ZrVSi2 (Pmn21), (100) surface, 5.5 Å film
functional: DFT (LDA)
surface energy per unit area: 2.2 J/m²

L11 NiCu, (10-10) surface plane, 5.0 Å thin film
functional: DFT-r2SCAN
surface energy per unit area: 2.3 J/m²

monoclinic LiAsSe₂ (C2/m, No. 12), (110) surface plane, 5.4 Å thin film
functional: DFT-PBEsol
surface energy per unit area: 0.1 J/m²

2H-GaAs, (10-10) surface plane, 3.5 Å thin film
functional: DFT-PBE
remark: doubtful: it includes the strain energy of another functional's geometry
surface energy per unit area: 0.4 J/m²
observed: GaAs (F-43m): surface energy = 0.76 J/m² (single crystal, (110) face, double cantilever beam)